AgCu5Ni2 (space group C2/m, #12), uniaxial [001] strain of +3%
functional: PET-OMat-S (machine-learned potential)
energy relative to the unstrained cell: 4.813 meV/atom
uniaxial stress, positive in tension: 4.204 GPa

CrO8SiY2 (space group I-4, #82)
functional: r2SCAN
volume: 11.4 Å³ per atom

Y2AuPd3 (space group P4mm)
functional: HSE06
calculated band gap: 0.00 eV

Co3MnNi2Pt2 (space group P-4m2, #115), under 4 GPa
functional: WC
magnetic moment: 1.30 μB per atom

C10H8BrNO2S (space group P-1, #2)
functional: r2SCAN+D3(BJ)
remark: doubtful
hole mass (harmonic mean over directions): 2.720 m_e

Al2PtTi (space group P4/mmm, #123)
functional: LDA
remark: doubtful: it includes the strain energy of another functional's geometry
formation energy: -0.71 eV per atom

CdI2O2Sn2 (space group C2/m, #12)
functional: LDA
formation energy: -1.22 eV per atom

AgCl4CoTl (space group I-4, #82), magnetic configuration: parallel
functional: r2SCAN
largest spin moment on one atom: 2.572 μB

Pd7W (space group Fm-3m, #225)
functional: optB88-vdW
density of states within about 0.2 eV of the Fermi level: 1.023 states/eV per atom

Ag4MnNiGe2S8 (space group Amm2)
functional: PBEsol+DMFT
largest lasting moment of a d shell in the paramagnet: 4.433 μB
largest instantaneous moment of a d shell: 4.485 μB

InMn2W (space group P4/mmm, #123)
functional: LDA
magnetic moment: 0.19 μB per atom

B2 AlPt
functional: PET-OMat-S (machine-learned potential)
remark: without LO-TO splitting
highest zone-center phonon: 209 cm⁻¹

TlIH6 (space group R-3m)
functional: WC
calculated band gap: 0.00 eV

CoCu3Ni4 (space group P4/mmm, #123)
functional: PBEsol
volume: 10.7 Å³ per atom

Br4HgPbTl2 (space group C2/m, #12), (100) in-plane biaxial strain of -1.5%, no out-of-plane cell relaxation
functional: WC
hole mass (harmonic mean over directions): 0.437 m_e

Ba2TiSnO6 (space group P4/mmm), +1.8% shear strain between [001] and [110]
functional: PBEsol
energy relative to the unstrained cell: 1.464 meV/atom
shear stress: 1.957 GPa